Calculated properties

Q: What does LAK with a full core hole on r²SCAN geometries give for an O atom (of a hydroxyl; neighbours In at 2.19 Å (which has 6 O), In at 2.24 Å (6 O), In at 2.48 Å (6 O); H at 0.979 Å; 0.98 Å from the defect) at interstitial H (charge +1; as a hydroxyl; nearest metals In at 2.5 Å, In at 2.7 Å, In at 2.9 Å, In at 3.0 Å and In at 3.1 Å) in a-InGaO (In:Ga = 3:1) (1 eV broadening, energy scale calibrated to ZnO's measured peak) (remark: not checked against measurements; a learned potential made the glass)?
A: The peak cross-section of the O K-edge absorption (1st of 3 peaks) is 1.35 Mb, the peak cross-section of the O K-edge absorption (2nd of 3 peaks) is 0.66 Mb and the peak cross-section of the O K-edge absorption (3rd of 3 peaks) is 0.73 Mb.